{"formula": "rhombohedral MgZnIn4Se8", "sg": "R3m, No. 160", "xc": "GGA-PBEsol", "formation enthalpy [eV/atom]": -0.59}
{"formula": "trigonal In3Al2BP6", "sg": "P3m1, No. 156", "case": "at 1.5 GPa", "xc": "HSE", "remark": "doubtful: the run may have ended in a false, metastable or unconverged electronic or spin state", "theoretical energy gap [eV]": 0.55}
{"formula": "tetragonal La2Mg5Si3", "sg": "P4mm, No. 99", "xc": "PET-MAD-S 1.6 (machine-learned potential)", "G_H [GPa]": 38.43, "isotropic Young's modulus in the Voigt–Reuss–Hill (VRH) scheme [GPa]": 94.90, "elastic stiffness c11 [GPa]": 109.2, "elastic stiffness c12 [GPa]": 42.99, "elastic stiffness c13 [GPa]": 34.22, "elastic stiffness c33 [GPa]": 97.46}
{"formula": "monoclinic Zn3SeTe2", "sg": "Cc, No. 9", "xc": "PET-MAD-S 1.6 (machine-learned potential)", "G_H [GPa]": 25.59, "isotropic Young's modulus in the Voigt–Reuss–Hill (VRH) scheme [GPa]": 65.66, "Hill-averaged Poisson ratio": 0.283, "polycrystalline P-wave velocity [km/s]": 3.905, "transverse elastic wave velocity in the polycrystal [km/s]": 2.148, "θ_D from the mean sound velocity [K]": 239.2}
{"formula": "tetragonal Hf2Ir2Co2InPb", "sg": "P-4m2, No. 115", "case": "on the lattice of Hf2Ir2Co2InGa", "xc": "r²SCAN", "DOS within ~0.2 eV of E_F [states/eV per atom]": 0.634}
{"formula": "tetragonal Ag2ScTlS4", "sg": "I-4, No. 82", "xc": "OFR2", "harmonic average of the effective mass of holes over crystal directions [mₑ]": 1.939}
{"formula": "monoclinic PbTiGe2O7", "sg": "C2, No. 5", "xc": "BEEF-vdW", "harmonic average of the effective mass of holes over crystal directions [mₑ]": 1.774}
{"formula": "In2Si2O7", "sg": "C2/m", "case": "-4.5% biaxial strain in the (010) plane, other dimensions held", "xc": "HSE", "m_e* [mₑ]": 0.40}